DFT results

Within HSE06, In4Rh5Mn (space group P4/mmm, tetragonal) is found to have a total magnetic moment per atom of 0.49 Bohr magnetons per atom.

The (11-20) face of Pd5Pt (space group P-6m2, hexagonal) (5.4 Å film) was studied in r2SCAN, where its surface energy per unit area equals 1.84 J m⁻².